Relaxed structures from a DFT study of the etch step (*O)3SiF + HF(g) → (*O)2SiF2 + *OH (HF breaking the Si-O back bond, with a neighbouring group of the surface as the proton's relay) on α-quartz SiO2(10-10) with 7.6 vicinal silanols per nm²

They can include metastable forms, forms that only their symmetry keeps from distorting, and reference structures, such as a clean host or a free molecule. Many lattices were held, and may come from another functional. Learned potentials proposed many of the starting structures, and made any amorphous part.

A slab (2 F, 20 H, 69 O and 30 Si atoms), relaxed in r2SCAN+rVV10 with the first 50 atoms held:
121
Lattice="11.1211 0 0 0.9374 11.7659 0 0 0 25" pbc="T T F"
O 2.27 1.44 6
O 9.13 3.794 6
O 4.869 6.147 6
O 11.729 8.5 6
O 7.468 10.853 6
H 9.507 0.821 6.15
H 1.326 1.627 6.058
H 5.245 3.174 6.15
H 8.186 3.98 6.058
H 0.985 5.527 6.15
H 3.925 6.333 6.058
H 7.845 7.88 6.15
H 10.785 8.686 6.058
H 3.584 10.234 6.15
H 6.524 11.04 6.058
O 10.154 1.363 6.607
O 5.893 3.716 6.607
O 1.633 6.069 6.607
O 8.493 8.422 6.607
O 4.232 10.776 6.607
Si 2.844 0.477 7.166
Si 9.704 2.83 7.166
Si 5.443 5.183 7.166
Si 1.182 7.536 7.166
Si 8.042 9.889 7.166
O 4.239 1.069 7.729
O 11.099 3.422 7.729
O 6.838 5.776 7.729
O 2.577 8.129 7.729
O 9.437 10.482 7.729
O 1.736 0.404 8.335
O 8.596 2.757 8.335
O 4.335 5.111 8.335
O 11.195 7.464 8.335
O 6.935 9.817 8.335
O 6.589 1.14 8.897
O 2.328 3.493 8.897
O 9.188 5.846 8.897
O 4.928 8.199 8.897
O 11.788 10.553 8.897
Si 5.005 1.33 9.123
Si 0.744 3.684 9.123
Si 7.604 6.037 9.123
Si 3.343 8.39 9.123
Si 10.203 10.743 9.123
Si 8.002 1.723 9.425
Si 3.741 4.076 9.425
Si 10.601 6.429 9.425
Si 6.34 8.782 9.425
Si 2.079 11.135 9.425
O 9.009 0.484 9.649
O 4.744 2.834 9.658
O 0.481 5.187 9.654
O 7.346 7.544 9.653
O 3.083 9.896 9.661
O 4.428 0.258 10.173
O 0.212 2.62 10.226
O 7.05 4.985 10.211
O 2.787 7.349 10.224
O 9.657 9.697 10.223
O 0.999 0.143 10.843
O 7.801 2.503 10.819
O 3.553 4.87 10.814
O 10.399 7.215 10.816
O 6.097 9.553 10.82
Si 0.664 1.636 11.426
Si 7.495 3.984 11.393
Si 3.183 6.328 11.409
Si 10.042 8.675 11.409
Si 5.762 11.033 11.383
H 3.648 11.134 12.006
O 2.03 2.189 12.092
O 8.842 4.549 12.089
O 7.092 11.579 12.102
O 4.483 6.911 12.188
O 11.345 9.222 12.202
O 6.267 3.903 12.431
O 1.909 6.188 12.386
O 8.757 8.548 12.378
O 4.513 11.006 12.421
O 10.574 1.511 12.479
O 9.516 11.644 13.146
O 4.351 2.334 13.347
Si 7.019 0.167 13.41
O 11.136 4.629 13.4
O 6.844 7.019 13.391
Si 2.753 2.541 13.509
Si 9.551 4.883 13.504
Si 5.257 7.165 13.576
O 2.441 9.204 13.647
Si 9.961 0.591 13.672
Si 5.812 2.945 13.659
Si 1.469 5.292 13.67
Si 8.313 7.655 13.656
Si 0.851 9.549 13.653
O 6.845 1.716 13.796
O 2.533 4.1 13.864
O 9.347 6.442 13.862
O 11.906 11.124 13.97
O 4.98 8.674 14.12
O 2.12 1.681 14.711
O 8.95 3.951 14.696
O 4.756 6.114 14.725
Si 3.643 9.333 14.696
O 7.46 10.988 14.66
H 2.32 0.745 14.812
O 11.332 8.625 14.824
H 8.011 4.019 14.949
H 6.546 11.099 14.948
O 9.745 1.395 15.031
H 9.483 2.336 14.997
O 5.997 3.768 15.042
O 1.606 6.191 15.006
H 3.839 6.158 15.042
O 8.459 8.543 15.001
H 8.07 9.446 14.98
H 5.532 4.63 15.082
H 1.091 7.017 15.08
H 10.383 8.673 15.053
F 3.972 10.818 15.143
F 3.231 8.61 16.035

A slab (2 F, 20 H, 69 O and 30 Si atoms), relaxed in r2SCAN+rVV10 with the first 50 atoms held:
121
Lattice="11.1211 0 0 0.9374 11.7659 0 0 0 25" pbc="T T F"
O 2.27 1.44 6
O 9.13 3.794 6
O 4.869 6.147 6
O 11.729 8.5 6
O 7.468 10.853 6
H 9.507 0.821 6.15
H 1.326 1.627 6.058
H 5.245 3.174 6.15
H 8.186 3.98 6.058
H 0.985 5.527 6.15
H 3.925 6.333 6.058
H 7.845 7.88 6.15
H 10.785 8.686 6.058
H 3.584 10.234 6.15
H 6.524 11.04 6.058
O 10.154 1.363 6.607
O 5.893 3.716 6.607
O 1.633 6.069 6.607
O 8.493 8.422 6.607
O 4.232 10.776 6.607
Si 2.844 0.477 7.166
Si 9.704 2.83 7.166
Si 5.443 5.183 7.166
Si 1.182 7.536 7.166
Si 8.042 9.889 7.166
O 4.239 1.069 7.729
O 11.099 3.422 7.729
O 6.838 5.776 7.729
O 2.577 8.129 7.729
O 9.437 10.482 7.729
O 1.736 0.404 8.335
O 8.596 2.757 8.335
O 4.335 5.111 8.335
O 11.195 7.464 8.335
O 6.935 9.817 8.335
O 6.589 1.14 8.897
O 2.328 3.493 8.897
O 9.188 5.846 8.897
O 4.928 8.199 8.897
O 11.788 10.553 8.897
Si 5.005 1.33 9.123
Si 0.744 3.684 9.123
Si 7.604 6.037 9.123
Si 3.343 8.39 9.123
Si 10.203 10.743 9.123
Si 8.002 1.723 9.425
Si 3.741 4.076 9.425
Si 10.601 6.429 9.425
Si 6.34 8.782 9.425
Si 2.079 11.135 9.425
O 9.01 0.484 9.649
O 4.744 2.833 9.658
O 0.481 5.187 9.654
O 7.346 7.544 9.653
O 3.083 9.896 9.662
O 4.43 0.258 10.174
O 0.209 2.619 10.223
O 7.05 4.985 10.21
O 2.786 7.349 10.224
O 9.659 9.697 10.224
O 0.997 0.142 10.843
O 7.801 2.503 10.819
O 3.554 4.871 10.814
O 10.399 7.215 10.816
O 6.097 9.554 10.82
Si 0.664 1.636 11.424
Si 7.498 3.985 11.392
Si 3.183 6.328 11.408
Si 10.042 8.675 11.409
Si 5.761 11.032 11.384
H 3.644 11.116 12
O 2.031 2.193 12.084
O 8.847 4.549 12.084
O 7.089 11.577 12.109
O 4.482 6.914 12.186
O 11.346 9.22 12.204
O 6.272 3.906 12.433
O 1.91 6.186 12.386
O 8.756 8.549 12.378
O 4.509 11.006 12.42
O 10.577 1.512 12.48
O 9.516 11.648 13.14
O 4.352 2.335 13.338
Si 7.021 0.169 13.412
O 11.136 4.629 13.403
O 6.843 7.017 13.389
Si 2.754 2.54 13.502
Si 9.551 4.884 13.501
Si 5.256 7.165 13.574
Si 9.962 0.591 13.67
Si 5.811 2.947 13.658
Si 1.471 5.29 13.67
Si 8.311 7.655 13.653
O 2.442 9.205 13.65
Si 0.851 9.548 13.655
O 6.844 1.718 13.798
O 2.532 4.096 13.866
O 9.347 6.443 13.858
O 11.903 11.123 13.972
O 4.982 8.674 14.118
O 2.122 1.673 14.7
O 8.946 3.952 14.691
O 4.753 6.114 14.722
Si 3.645 9.332 14.698
O 7.471 10.992 14.668
H 2.327 0.738 14.802
O 11.333 8.622 14.826
H 8.007 4.02 14.944
O 9.743 1.395 15.029
H 9.48 2.336 14.994
O 5.988 3.766 15.043
O 1.61 6.191 15.005
H 3.835 6.158 15.037
O 8.456 8.541 15.001
H 8.069 9.445 14.981
H 6.571 11.127 14.985
H 5.525 4.63 15.082
H 1.094 7.017 15.079
H 10.384 8.668 15.054
F 3.973 10.817 15.146
F 3.237 8.606 16.037

A slab (2 F, 20 H, 69 O and 30 Si atoms), relaxed in r2SCAN+rVV10 with the first 50 atoms held:
121
Lattice="11.1211 0 0 0.9374 11.7659 0 0 0 25" pbc="T T F"
O 2.27 1.44 6
O 9.13 3.794 6
O 4.869 6.147 6
O 11.729 8.5 6
O 7.468 10.853 6
H 9.507 0.821 6.15
H 1.326 1.627 6.058
H 5.245 3.174 6.15
H 8.186 3.98 6.058
H 0.985 5.527 6.15
H 3.925 6.333 6.058
H 7.845 7.88 6.15
H 10.785 8.686 6.058
H 3.584 10.234 6.15
H 6.524 11.04 6.058
O 10.154 1.363 6.607
O 5.893 3.716 6.607
O 1.633 6.069 6.607
O 8.493 8.422 6.607
O 4.232 10.776 6.607
Si 2.844 0.477 7.166
Si 9.704 2.83 7.166
Si 5.443 5.183 7.166
Si 1.182 7.536 7.166
Si 8.042 9.889 7.166
O 4.239 1.069 7.729
O 11.099 3.422 7.729
O 6.838 5.776 7.729
O 2.577 8.129 7.729
O 9.437 10.482 7.729
O 1.736 0.404 8.335
O 8.596 2.757 8.335
O 4.335 5.111 8.335
O 11.195 7.464 8.335
O 6.935 9.817 8.335
O 6.589 1.14 8.897
O 2.328 3.493 8.897
O 9.188 5.846 8.897
O 4.928 8.199 8.897
O 11.788 10.553 8.897
Si 5.005 1.33 9.123
Si 0.744 3.684 9.123
Si 7.604 6.037 9.123
Si 3.343 8.39 9.123
Si 10.203 10.743 9.123
Si 8.002 1.723 9.425
Si 3.741 4.076 9.425
Si 10.601 6.429 9.425
Si 6.34 8.782 9.425
Si 2.079 11.135 9.425
O 9.01 0.484 9.648
O 4.744 2.835 9.653
O 0.48 5.186 9.655
O 7.347 7.544 9.652
O 3.085 9.898 9.66
O 4.471 0.272 10.212
O 11.327 2.614 10.215
O 7.052 4.984 10.209
O 2.777 7.349 10.219
O 9.655 9.695 10.219
O 0.999 0.144 10.843
O 7.796 2.502 10.82
O 3.55 4.873 10.812
O 10.391 7.212 10.815
O 6.088 9.55 10.818
Si 0.69 1.647 11.415
Si 7.499 3.987 11.392
Si 3.173 6.329 11.405
Si 10.033 8.673 11.406
Si 5.726 11.009 11.418
H 3.577 11.097 11.93
O 2.069 2.215 12.035
O 8.85 4.544 12.085
O 4.468 6.915 12.184
O 11.335 9.212 12.204
O 7.016 11.47 12.258
O 6.271 3.921 12.43
O 1.896 6.187 12.377
O 8.744 8.55 12.371
O 4.423 10.975 12.383
O 10.637 1.548 12.508
O 9.521 11.719 12.99
O 4.36 2.341 13.33
Si 7.049 0.188 13.43
O 11.13 4.643 13.416
O 6.824 7.019 13.375
Si 2.762 2.544 13.474
Si 9.545 4.891 13.505
Si 9.949 0.599 13.629
Si 5.239 7.18 13.571
Si 8.289 7.658 13.644
Si 5.811 2.961 13.653
Si 1.471 5.294 13.667
O 2.417 9.199 13.661
Si 0.83 9.54 13.659
O 6.858 1.743 13.787
O 2.53 4.097 13.848
O 9.325 6.448 13.86
O 11.852 11.114 13.971
O 4.968 8.694 14.097
O 2.106 1.66 14.644
O 8.938 3.957 14.696
O 4.743 6.131 14.725
Si 3.637 9.352 14.69
H 2.369 0.741 14.771
O 11.306 8.612 14.827
O 7.618 11.084 14.781
H 7.998 4.038 14.944
O 9.642 1.365 14.999
H 9.417 2.317 14.969
O 5.982 3.779 15.041
O 1.627 6.191 15.004
H 3.827 6.185 15.046
O 8.42 8.549 14.989
H 10.355 8.652 15.044
H 8.052 9.462 14.969
H 5.515 4.642 15.082
H 1.107 7.013 15.088
F 3.914 10.841 15.137
H 7.732 11.564 15.608
F 3.253 8.611 16.031

A slab (2 F, 20 H, 69 O and 30 Si atoms), relaxed in r2SCAN+rVV10 with the first 50 atoms held:
121
Lattice="11.1211 0 0 0.9374 11.7659 0 0 0 25" pbc="T T F"
O 2.27 1.44 6
O 9.13 3.794 6
O 4.869 6.147 6
O 11.729 8.5 6
O 7.468 10.853 6
H 1.326 1.627 6.058
H 8.186 3.98 6.058
H 3.925 6.333 6.058
H 10.785 8.686 6.058
H 6.524 11.04 6.058
H 9.506 0.821 6.15
H 5.246 3.174 6.15
H 0.985 5.527 6.15
H 7.845 7.88 6.15
H 3.584 10.234 6.15
O 10.154 1.363 6.607
O 5.894 3.716 6.607
O 1.632 6.069 6.607
O 8.493 8.422 6.607
O 4.232 10.776 6.607
Si 2.844 0.477 7.166
Si 9.704 2.83 7.166
Si 5.443 5.183 7.166
Si 1.182 7.536 7.166
Si 8.042 9.89 7.166
O 4.239 1.069 7.729
O 11.099 3.422 7.729
O 6.838 5.776 7.729
O 2.577 8.129 7.729
O 9.437 10.482 7.729
O 1.736 0.404 8.334
O 8.596 2.757 8.334
O 4.335 5.11 8.334
O 11.196 7.464 8.334
O 6.935 9.817 8.334
O 6.589 1.14 8.897
O 2.328 3.493 8.897
O 9.188 5.846 8.897
O 4.928 8.199 8.897
O 11.788 10.552 8.897
Si 5.005 1.33 9.123
Si 0.744 3.684 9.123
Si 7.604 6.037 9.123
Si 3.343 8.39 9.123
Si 10.203 10.743 9.123
Si 8.002 1.723 9.425
Si 3.741 4.076 9.425
Si 10.601 6.429 9.425
Si 6.34 8.782 9.425
Si 2.079 11.135 9.425
O 9.009 0.484 9.65
O 4.742 2.833 9.659
O 0.48 5.186 9.655
O 7.348 7.545 9.651
O 3.083 9.896 9.659
O 4.436 0.262 10.182
O 0.212 2.623 10.225
O 7.034 4.988 10.211
O 2.779 7.346 10.217
O 9.663 9.699 10.23
O 1.008 0.148 10.839
O 7.795 2.507 10.816
O 3.532 4.867 10.814
O 10.402 7.213 10.817
O 6.111 9.555 10.82
Si 0.631 1.626 11.423
Si 7.442 3.975 11.397
Si 3.164 6.327 11.405
Si 10.052 8.674 11.412
Si 5.791 11.036 11.385
O 8.762 4.553 12.133
H 3.7 11.221 12.087
O 7.143 11.581 12.08
O 1.952 2.178 12.172
O 4.467 6.9 12.182
O 11.359 9.224 12.201
O 10.482 1.469 12.403
O 6.18 3.855 12.396
O 1.879 6.208 12.372
O 8.77 8.546 12.384
O 4.57 11.008 12.45
O 9.479 11.662 13.334
O 11.098 4.629 13.375
O 6.838 7.006 13.356
Si 6.96 0.17 13.457
O 4.275 2.334 13.455
Si 9.514 4.887 13.522
Si 2.678 2.562 13.581
Si 5.253 7.163 13.561
Si 0.87 9.562 13.649
Si 9.972 0.598 13.675
Si 5.752 2.949 13.676
Si 1.421 5.322 13.655
Si 8.295 7.658 13.654
O 2.454 9.214 13.668
O 6.789 1.723 13.82
O 2.494 4.143 13.865
O 9.327 6.446 13.892
O 11.927 11.142 13.942
O 4.991 8.669 14.101
O 8.946 3.943 14.725
O 4.759 6.117 14.717
Si 3.669 9.338 14.713
O 7.313 10.988 14.66
O 2.118 1.659 14.789
O 11.314 8.666 14.824
H 6.366 11.052 14.848
O 10.023 1.498 15.007
H 9.603 2.386 14.992
O 6.007 3.805 15.028
H 8 3.986 14.964
O 1.513 6.216 14.994
O 8.406 8.557 14.995
H 10.364 8.729 15.037
H 7.977 9.442 14.98
H 1.189 1.694 15.051
H 5.542 4.669 15.075
H 3.855 6.185 15.063
H 1.011 7.051 15.063
F 4.042 10.787 15.187
F 3.255 8.557 16.022
